Computed values

Formula  Space group  Case  Theory  Result
AsSe2  C2, no. 5  -  HSE06+D3  length of lattice vector a 15.21 Å; cell parameter along the b axis 4.245 Å; cell parameter along the c axis 12.21 Å; calculated density 4.667 g cm⁻³; average distance from each atom to its closest neighbor 2.366 Å; cell angle beta (conventional cell) 122.8 deg
As4SO7  P-1  at 1.5 GPa  r²SCAN+D3(BJ)  length of lattice vector a 6.639 Å; cell parameter along the b axis 7.121 Å; cell parameter along the c axis 7.883 Å; calculated density 4.116 g cm⁻³; average distance from each atom to its closest neighbor 1.752 Å; shortest S–X distance (X in the first shell) 2.019 Å
NiPt9Ta2  P4/mmm, no. 123  -  PBEsol  length of lattice vector a 3.924 Å; cell parameter along the c axis 11.65 Å; calculated density 20.14 g cm⁻³; average distance from each atom to its closest neighbor 2.722 Å
CoO9Se2Zn2  P21/m, no. 11  -  PBE+U  length of lattice vector a 7.768 Å; cell parameter along the b axis 6.914 Å; cell parameter along the c axis 8.319 Å; cell angle beta (conventional cell) 117.7 deg
Cr2Ga2SeS5  Cm  no spin  r²SCAN+rVV10  length of lattice vector a 16.84 Å; cell parameter along the b axis 3.412 Å; cell parameter along the c axis 6.231 Å; calculated density 4.508 g cm⁻³; average distance from each atom to its closest neighbor 2.248 Å
F6NiRu  P312, no. 149  uniaxially strained by -3% along [1-100]  r2SCAN  length of lattice vector a 4.717 Å; cell parameter along the c axis 4.655 Å; calculated density 4.976 g cm⁻³; average distance from each atom to its closest neighbor 1.939 Å; shortest Ru–X distance (X in the first shell) 1.932 Å; longest center-to-vertex distance in the Ru coordination polyhedron 1.935 Å
Al3B3Ga2N8  P-6m2, no. 187  -  r²SCAN+D3(BJ)  length of lattice vector a 2.957 Å; cell parameter along the c axis 27.95 Å; calculated density 2.863 g cm⁻³; average distance from each atom to its closest neighbor 1.707 Å
GeSi5Y4  C2/m, no. 12  uniaxially strained by -1% along [001]  r2SCAN  length of lattice vector a 7.249 Å; cell parameter along the b axis 8.469 Å; cell parameter along the c axis 7.154 Å; calculated density 4.684 g cm⁻³; average distance from each atom to its closest neighbor 2.672 Å; shortest Si–X distance (X in the first shell) 2.397 Å